Calculated properties

Sn6O (P-31m)
functional: SevenNet-0 (machine-learned potential)
lowest optical phonon at the zone centre (negative if imaginary): -28.14 cm⁻¹

ordered Ge₀.₁Si₀.₉ (R3m, #160)
functional: SevenNet-0 (machine-learned potential)
lowest optical phonon at the zone centre (negative if imaginary): 73.01 cm⁻¹

In₃GaPSb₃ (Pmm2, #25), (001) in-plane biaxial strain of +2.25%
functional: GGA-PBEsol
lowest optical phonon at the zone centre (negative if imaginary): 35.57 cm⁻¹

lead selenide, two-dimensional structure
functional: GGA-PBEsol
lowest optical phonon at the zone centre (negative if imaginary): 34.75 cm⁻¹

KYGa₂Sb₂ (Pmm2, #25)
functional: SevenNet-l3i5 (machine-learned potential)
remark: doubtful: it relaxed to a cell whose proportions differ from the given one's by over 8%
lowest optical phonon at the zone centre (negative if imaginary): -59.37 cm⁻¹

HfMoN₂ (P6̄m2, #187)
functional: PET-MAD-S 1.6 (machine-learned potential)
lowest optical phonon at the zone centre (negative if imaginary): 131.2 cm⁻¹

TiNiSi₂ (P4/mmm, #123)
functional: PET-OMat-S (machine-learned potential)
lowest optical phonon at the zone centre (negative if imaginary): 83.95 cm⁻¹

ordered Sn₀.₂₅Si₀.₇₅Se₂ (P4̄, #81)
functional: PET-MAD-S 1.6 (machine-learned potential)
lowest optical phonon at the zone centre (negative if imaginary): 47.21 cm⁻¹

phenacite-type germanium nitride
functional: MACE-MPA-0 (machine-learned potential)
lowest optical phonon at the zone centre (negative if imaginary): 106.8 cm⁻¹

PbZnH₄ (P4/mmm, #123)
functional: GGA-PBEsol
remark: doubtful: it relaxed to a cell whose proportions differ from the given one's by over 8%
lowest optical phonon at the zone centre (negative if imaginary): -505.4 cm⁻¹

LiBeAs (P4/nmm), +2.25% biaxial strain in the (110) plane, other dimensions held
functional: SevenNet-0 (machine-learned potential)
lowest optical phonon at the zone centre (negative if imaginary): 80.32 cm⁻¹

Sr₂RuPbO₆ (I4/m, #87)
functional: MACE-MPA-0 (machine-learned potential)
lowest optical phonon at the zone centre (negative if imaginary): -110.5 cm⁻¹

orthorhombic PVO₄ (Cmcm, #63)
functional: SevenNet-0 (machine-learned potential)
remark: not the ground state
lowest optical phonon at the zone centre (negative if imaginary): 139.8 cm⁻¹

Ca2YInTe5 (P21)
functional: GGA-PBE
lowest optical phonon at the zone centre (negative if imaginary): 24.98 cm⁻¹

ScTaMo2 (P2/m)
functional: GGA-PBE
lowest optical phonon at the zone centre (negative if imaginary): 116.9 cm⁻¹

skutterudite NiAs₃
functional: GGA-PBEsol
lowest optical phonon at the zone centre (negative if imaginary): 94.84 cm⁻¹